First-principles data

r²SCAN+rVV10 gives a freestanding HfO₂ membrane with (001) faces and 6 cation layers, derived from the polar oIII polymorph (Pca2_1) (polar c axis, F⁻ adsorption on the positive face and F-for-O substitution on the negative face, 1 of each per 26 Å² surface cell) (remark: not checked against measurements) a surface stress along the cell's 5.01 Å edge (positive if tensile) of 1.92 N/m, a surface stress perpendicular to the cell's 5.01 Å edge (positive if tensile) of -0.59 N/m and a magnitude of the shear surface stress along the cell's 5.01 Å edge of 2.57 N/m.
r2SCAN gives a F-on-O substitution next to interstitial H in zircon (ZrSiO₄) (lowest-energy structure taken separately for each charge) (remark: the supercell may bias an open shell's anisotropy; not checked against measurements) a slope of the formation energy with tensile biaxial strain in the (001) plane (charge -1, Fermi level at the valence band top) of -69 meV/%, a slope of the formation energy with tensile strain under uniaxial stress along [100] (charge -1, Fermi level at the valence band top, minimum over orientations) of -46 meV/% and a slope of the formation energy with tensile strain under uniaxial stress along [100] (charge -1, Fermi level at the valence band top, maximum over orientations) of -20 meV/%.
HSE06 gives a Si-on-Ta substitution in ferroelectric lithium tantalate (remark: the host's gap is unsure; not checked against measurements) a transition level above valence band (+3/-1) of 1.61 eV and a transition level below conduction band (+3/-1) of 3.87 eV.
HSE06 gives an adatom of F on free-standing monolayer 1T-SnSe2 (remark: the same atoms are lower as another defect; such sites, shapes and spins missed their lab check) a net spin moment (charge -1) of 0.0 μB, a distance from the F atom to its nearest neighbour, Sn (charge -1) of 1.94 Å, a height of the F atom above the sheet's outer atomic plane (charge -1) of 2.40 Å and a Bader charge of the F atom (charge -1) of -0.75 e.
PBE0-D3(BJ)//ωB97X-D3(BJ) predicts that gaseous NbMe2 (name: dimethylniobium) (remark: the doublet is spin-contaminated, so the true gap may differ much) has an electronic energy of the doublet relative to the quartet of 0.42 eV.
LDA predicts that polar orthorhombic (Pca21) HfO₂ with Y on 6.25% of the cation sites and Ta on 6.25% of the cation sites ((001) growth plane, -2% biaxial strain, disorder represented by a single quasi-random Hf₂₈Y₂Ta₂O₆₄ supercell) (remark: not checked against measurements) has a lattice constant a of 5.085 Å, a lattice constant b of 4.889 Å and a lattice constant c of 5.083 Å.
CCSD(T)//ωB97X-D3(BJ) gives the gas-phase dissociative electron attachment e⁻ + Zr(NMe2) → Zr + NMe2⁻ (remark: not checked against measurements; a ground state's spin is unsure; an atom's spin-orbit lowering may be too small) a thermochemical threshold energy at 0 K of 3.12 eV.
PBEsol gives the clean RuAl(110) surface with an adsorbed Cu_6 cluster (most stable configuration found, no reaction with the surface) (remark: the same calculation in r2SCAN+rVV10 missed its lab check) a binding energy per atom against isolated adatoms (positive if bound) of 0.37 eV, an energy to detach one atom as an isolated adatom of 0.56 eV, an energy per atom relative to the bulk metal of 0.20 eV, a binding energy per atom against free atoms (positive if bound) of 3.87 eV, an energy to split into adsorbed clusters of 4 and 2 atoms of 0.81 eV and an energy to split into adsorbed clusters of 3 and 3 atoms of 1.01 eV.
r²SCAN with HSE06 band edges predicts that a Cl-on-O substitution in tetragonal zirconia (growth conditions chosen to minimise the dopant's formation energy, chemical potentials of -2.7 eV (Cl) and -5.34 eV (O) referenced to the elements) (remark: not checked against measurements) has a formation energy with Fermi level at valence band top (charge +1) of -1.61 eV, a formation energy with Fermi level at valence band top (charge -1) of 8.67 eV and a formation energy with Fermi level in mid gap of 1.24 eV.
PBEsol predicts that nickel diarsenide (Pbca) (crystal structure from r²SCAN, cell edges a, b, c in order of increasing length) has a ballistic conductance per area (across the (001) plane) of 0.185 ×10¹⁵ S/m², a ballistic conductance per area (across the (100) plane) of 0.148 ×10¹⁵ S/m², a ballistic conductance per area (across the (010) plane) of 0.152 ×10¹⁵ S/m², a ballistic conductance per area (across the (110) plane) of 0.151 ×10¹⁵ S/m², a ballistic conductance per area (across the (101) plane) of 0.160 ×10¹⁵ S/m² and a ballistic conductance per area (across the (011) plane) of 0.167 ×10¹⁵ S/m².
PBE0-D3(BJ)//ωB97X-D3(BJ) gives dissociative ionization of gaseous TaCl₂Br into TaClBr + Cl⁺ + 2 e⁻ by electron impact (remark: not checked against measurements; a ground state's spin is unsure) a thermochemical threshold energy at 0 K of 17.69 eV.
a collision-limit estimate on ωB97M(2)//PBE0-D3(BJ) gives the gas-phase reaction Ti(NEtMe)(OMe)3 → Ti(NEtMe)(OMe)2 + OMe (remark: not checked against measurements) a log10 of an upper bound on the high-pressure rate constant in s⁻¹ (200 °C) of -25.6, a log10 of an upper bound on the high-pressure rate constant in s⁻¹ (300 °C) of -17.8 and a log10 of an upper bound on the high-pressure rate constant in s⁻¹ (400 °C) of -12.3.
PBE0-D3(BJ)//ωB97X-D3(BJ) gives the removal of one bromine atom from an isolated NbBr₃ molecule to leave NbBr₂ (remark: not checked against measurements) a bond dissociation energy at 0 K of 3.67 eV.
LAK + Landauer transport gives Ti on the Al site at the Σ3 (112)[11̄0] symmetric tilt grain boundary of CsCl-type NiAl (4.98 solutes per nm² of boundary) (remark: the same calculation in r2SCAN missed its lab check on pure metals' clean boundaries; may not be converged) a specific resistance added to the clean boundary's of 0.467 fΩ m², a specific resistance of 0.773 fΩ m², a mean electron reflection probability of 44.7 % and a Landauer conductance per area of 0.5783 ×10¹⁵ S/m².
transition-state theory on r²SCAN+rVV10 predicts that the reaction [C4H9S]* + Ru(C6H6)(chd) → [C4H9S]Ru(C6H6)* + chd (Ru(C6H6)(chd) = (benzene)(1,3-cyclohexadiene)ruthenium) at a full inhibitor layer of butanethiol (bound by BuSH → C4H9S* + ½ H2; 5.6 per nm²) on bare TiN(100) slab (1.78 nm² supercell, gas pressure 10 Pa) (remark: not checked against measurements; from a constrained structure, not a true saddle; its electronic state is in doubt; the reference layer relaxed to a lower form; with estimated vibrations) has a Arrhenius activation energy of the reaction from the adsorbed state (250 °C) of 5.61 eV, a log10 of the prefactor of the reaction from the adsorbed state in s⁻¹ (250 °C) of 13.0, a log10 of the rate constant of the reaction from the adsorbed state in s⁻¹ (250 °C) of -41.0 and a log10 of the reaction probability per collision (250 °C) of -55.5.
r²SCAN+rVV10 predicts that Ta(NtBu)(NEt2)3 adsorbed on W(110), with half a layer of O in threefold hollows (2×1) (adsorbed without dissociation, 0.59/nm²) has a shortest bond from adsorbate N to surface W of 2.38 Å, a shortest bond from adsorbate Ta to surface O of 2.34 Å, a shortest bond from adsorbate H to surface W of 2.21 Å, a largest change in Ta-N bond length on adsorption of 0.219 Å, a largest change in C-N bond length on adsorption of 0.040 Å and a largest change in C-C bond length on adsorption of -0.021 Å.